Simulation summary

formula	symmetry	system	method	remark	mean phonon-defect scattering rate from the mass change alone (2 THz) [ns⁻¹]	mean phonon-defect scattering rate from the mass change alone (3 THz) [ns⁻¹]	mean phonon-defect scattering rate from the mass change alone (4 THz) [ns⁻¹]	mean phonon-defect scattering rate from the mass change alone (6 THz) [ns⁻¹]	mean phonon-defect scattering rate from the mass change alone (8 THz) [ns⁻¹]	mean phonon-defect scattering rate from the mass change alone (12 THz) [ns⁻¹]
3C-SiC	F-43m	In on Si's site, charge -1, no free-carrier scattering, 1e20 defects/cm³	HSE06 (partly with r2SCAN force constants) + T-matrix and Boltzmann transport	the same calculation in r2SCAN missed its lab check on dopants that give free carriers; from a small supercell, whose images affect the defect strongly	0.80	6.3	44	330	84	59